Calculated properties

zinc telluride (ZnTe), Al–N complex (Al_Zn–N_Te), charge 0, C3v symmetry, local vibrational mode: the highest of 4 found about its light atoms, shared by the defect's Al and N | r2SCAN meta-GGA (remark: further local modes may be missing) | fraction of the mode's kinetic energy localized on the defect's N atom: 0.75 | fraction of the mode's kinetic energy localized on the defect's Al atom: 0.24 | tilt of the defect N atom's oscillation direction away from ⟨111⟩: 0 °
bare m-ZrO2(001) surface, ordered monolayer of the amine C10H6F17N (R-NH2 → RNH2*, R = 1H,1H,2H,2H-perfluorodecyl), 1-molecule cell, 1.86 molecules/nm² | rev-vdW-DF2 | number of gauche defects in the tails: 0 per cell | mean number of surface anchoring bonds: 1 per molecule | d(N_mol–Zr_surf): 2.40 Å
MoO2Br2* → MoO2Br* + Br* on Mo(110) precovered with 3.6 C2H5/nm², 1.12 nm² surface supercell | RPBE//rev-vdW-DF2 (remark: the saddle has no imaginary mode on a rigid slab; the layer rearranges into a higher form than its reference, and a lower one may exist) | ETS relative to the gas-phase reactant: -2.05 eV | ΔEa,app (covered − clean), with gas-phase reference states: 1.02 eV
the reaction MoO(OH)Br2* → MoO2Br2* + H* on Si-terminated Mo5Si3(110) | rev-vdW-DF2 (remark: the barrier may be too low, as DFT didn't follow the whole path) | length of the breaking O-H bond in the transition state: 1.44 Å | abs(ν_imag) at the TS, rigid slab: 1260 1/cm | Bader charge on the adsorbate in the transition state (net): -2.14 e | ΔE_ZPE‡ for the forward reaction: -0.17 eV
Ga on Hf's site near the interface of amorphous HfO2 on amorphous In3GaZn2O8, 1.2 Å into the amorphous HfO2 from interface 2, at a site bonded to 6 O | r2SCAN meta-GGA (remark: one site in one model; involves a charge at which the stack's own anions bond to each other; the same calculation in HSE06 missed its lab check) | (+1/-1) charge transition level above the VBM of amorphous In3GaZn2O8: 0.73 eV
threefold-coordinated Ga with a dangling bond, bonded to two As and one O, near the interface of Al2O3 on the cation-terminated In0.5Ga0.5As(001) surface, 0.5 Å into the In0.5Ga0.5As from interface 1, the upper cation-terminated (001) face of In0.5Ga0.5As against Al2O3, total charge 0, reaction: Ga-H + HCl → Ga-Cl + H2 | r²SCAN+rVV10 (remark: one path at one site in one model; not checked against measurements) | asymptotic reaction energy (separated reactants to separated products): -1.27 eV
amorphous oxide with a metal composition of In:Ga:Zn = 1:2:1, O atom (bonded to 1 In and 2 Ga; 2.54 Å from the defect) at interstitial H (charge -1; as H on metal; nearest metals Ga at 1.6 Å, Ga at 2.7 Å, Ga at 2.9 Å, Zn at 3.2 Å and Zn at 3.4 Å) | r2SCAN meta-GGA (remark: such values missed their lab check; a learned potential made the glass; usually not the lowest form at this charge) | C_Q(¹⁷O): 5.26 MHz | EFG asymmetry parameter η: 0.64
SiH2Cl2 adsorbed on Si-terminated MnP-type RhSi(011) (axes b < a < c) precovered with 20.2 Rh per nm², 1.58 nm² surface supercell | rev-vdW-DF2 (remark: this method missed its lab check on clean surfaces; an adsorbed state may be short-lived; it may split as it lands) | ΔE_ads (negative for stable adsorption): -0.88 eV